First-principles data

SSe3SnZr (space group P3m1), at 1 GPa / rVV10 (remark: without LO-TO splitting) / top zone-centre optical mode: 289 cm^-1
Ba3Bi2 (space group P-3m1) / DFT-r2SCAN (remark: without LO-TO splitting) / top zone-centre optical mode: 96 cm^-1
Br2Cl4K2Mn (space group I4/mmm), -1.2% biaxial strain in the (001) plane / DFT-r2SCAN (remark: without LO-TO splitting) / top zone-centre optical mode: 352 cm^-1
B2 MnRh / AM05 (remark: without LO-TO splitting) / top zone-centre optical mode: 236 cm^-1
CSi7 (space group Amm2) / GFN1-xTB (tight binding) (remark: without LO-TO splitting) / top zone-centre optical mode: 509 cm^-1
Ag2Pd3Zn (space group P4/mmm) / DFT-PBEsol (remark: without LO-TO splitting) / top zone-centre optical mode: 227 cm^-1
AsCdSbSr2 (space group Cmc21), +1.5% biaxial strain in the (010) plane / DFT-HSE06 (remark: without LO-TO splitting) / top zone-centre optical mode: 161 cm^-1
BaMg3S4 (space group P63/mmc) / DFT-r2SCAN (remark: without LO-TO splitting) / top zone-centre optical mode: 368 cm^-1
Au2GeSTe2 (space group P3m1) / PET-OMat-S (machine-learned potential) (remark: without LO-TO splitting) / top zone-centre optical mode: 177 cm^-1
Al2Ca2Se5 (space group P-3m1) / DFT (LDA) (remark: without LO-TO splitting) / top zone-centre optical mode: 474 cm^-1
AsCs2F6Rb (space group Fm-3m) / DFT-HSE06 (remark: without LO-TO splitting) / top zone-centre optical mode: 479 cm^-1
CuNb3Ru4 (space group I4/mmm) / SevenNet-l3i5 (machine-learned potential) (remark: without LO-TO splitting) / top zone-centre optical mode: 213 cm^-1
CuLiMgSn (space group F-43m) / PET-OMAD-S (machine-learned potential) (remark: without LO-TO splitting) / top zone-centre optical mode: 342 cm^-1
CdMgSTe (space group Pmm2), -0.75% biaxial strain in the (100) plane / DFT-PBEsol (remark: without LO-TO splitting) / top zone-centre optical mode: 328 cm^-1
AlRbTe2 (space group C2/c) / SevenNet-l3i5 (machine-learned potential) (remark: without LO-TO splitting) / top zone-centre optical mode: 334 cm^-1
Hg2SSeSn2Te2 (space group Pm) / r2SCAN+rVV10 (remark: without LO-TO splitting) / top zone-centre optical mode: 208 cm^-1